Simulation summary

| crystal | space group | system | functional | remark | isotropic component of the aluminum-27 hyperfine interaction [MHz] | b(²⁷Al) = (A_∥ − A_iso)/2 [MHz] |
|---|---|---|---|---|---|---|
| alpha-Al2O3 | R-3c | Fe on Al's site, charge 0, spin 5/2, about C3 symmetry, nucleus: Al with 6 O at 1.86 to 1.97 Å, 2.71 Å from the atom with the most spin | r²SCAN on HSE06 geometries | the isotropic part lacks core polarization | -0.13 | 0.89 |